TaSiC2 (space group P3m1) / r2SCAN+rVV10 / plasmonic quality −ε1/ε2 at 633 nm 0.00 / reflectance at 633 nm 45 %
Ta2SiNS4 (space group P-3m1) / r2SCAN+rVV10 / plasmonic quality −ε1/ε2 at 633 nm 0.00 / reflectance at 633 nm 28 %
pilsenite (Bi4Te3) / r2SCAN+rVV10 / plasmonic quality −ε1/ε2 at 633 nm 0.00 / reflectance at 633 nm 69 %
Au2P3 (space group C2/m) / r2SCAN meta-GGA / plasmonic quality −ε1/ε2 at 633 nm 0.00 / reflectance at 633 nm 44 % / transmittance of daylight through a film 10 nm thick 27 % / contrast of the reflectance between polarisations at 633 nm 13 points / redness a* less yellowness b* 0.00
antiperovskite Sc3InC / r2SCAN meta-GGA / plasmonic quality −ε1/ε2 at 633 nm 0.00 / reflectance at 633 nm 42 % / contrast of the reflectance between polarisations at 633 nm 0 points
Sr3Bi4I2 (space group I4/mmm) / r2SCAN meta-GGA / plasmonic quality −ε1/ε2 at 633 nm 3.36 / reflectance at 633 nm 69 %
alpha-TiNI (space group Pmmn) / r2SCAN meta-GGA / plasmonic quality −ε1/ε2 at 633 nm 0.00 / reflectance at 633 nm 34 % / transmittance of daylight through a film 10 nm thick 44 % / contrast of the reflectance between polarisations at 633 nm 7 points
Bi2Ti2PoS4 (space group P-6m2) / r2SCAN+D4 / plasmonic quality −ε1/ε2 at 633 nm 0.02 / reflectance at 633 nm 52 % / share of sunlight that a flat surface absorbs 38 % / transmittance of daylight through a film 10 nm thick 30 %
Y3InC (space group Pm-3m) / r2SCAN+rVV10 / plasmonic quality −ε1/ε2 at 633 nm 0.00 / reflectance at 633 nm 45 % / transmittance of daylight through a film 10 nm thick 28 % / contrast of the reflectance between polarisations at 633 nm 0 points / mean ε2 of the transitions between bands from 800 to 2500 nm 16.3 / mean absorption of a small sphere in water from 700 to 1350 nm 4.5 μm² per μm³
tsumoite (BiTe) / r2SCAN+rVV10 / plasmonic quality −ε1/ε2 at 633 nm 0.00 / reflectance at 633 nm 66 %
ZrBr (space group R-3m) / r2SCAN+rVV10 / plasmonic quality −ε1/ε2 at 633 nm 0.00 / reflectance at 633 nm 32 % / transmittance of daylight through a film 10 nm thick 43 % / contrast of the reflectance between polarisations at 633 nm 4 points / mean ε2 of the transitions between bands from 800 to 2500 nm 6.3 / mean absorption of a small sphere in water from 700 to 1350 nm 3.7 μm² per μm³
CaHg2Pt3O6 (space group P-3m1) / r2SCAN+rVV10 / plasmonic quality −ε1/ε2 at 633 nm 0.00 / reflectance at 633 nm 31 %
Zr3Te2 (space group I4/mmm) / r2SCAN+D4 / plasmonic quality −ε1/ε2 at 633 nm 0.00 / reflectance at 633 nm 35 % / share of sunlight that a flat surface absorbs 59 %
YHCl (space group R-3m) / r2SCAN meta-GGA / plasmonic quality −ε1/ε2 at 633 nm 0.00 / reflectance at 633 nm 31 % / transmittance of daylight through a film 10 nm thick 50 %
BaMgSn (space group P4/nmm) / r2SCAN meta-GGA / plasmonic quality −ε1/ε2 at 633 nm 0.00 / reflectance at 633 nm 52 % / transmittance of daylight through a film 10 nm thick 21 % / contrast of the reflectance between polarisations at 633 nm 1 points / mean ε2 of the transitions between bands from 800 to 2500 nm 5.4 / mean absorption of a small sphere in water from 700 to 1350 nm 1.9 μm² per μm³
YNi2Si2 (space group I4/mmm) / r2SCAN meta-GGA / plasmonic quality −ε1/ε2 at 633 nm 0.67 / reflectance at 633 nm 64 % / ratio of the second-greatest to the greatest of the three principal plasma energies 1
YGaBr (space group P-3m1) / r2SCAN+rVV10 / plasmonic quality −ε1/ε2 at 633 nm 0.00 / reflectance at 633 nm 50 % / transmittance of daylight through a film 10 nm thick 34 % / contrast of the reflectance between polarisations at 633 nm 25 points
ZrTe (space group P-6m2) / r2SCAN+rVV10 / plasmonic quality −ε1/ε2 at 633 nm 0.00 / reflectance at 633 nm 44 %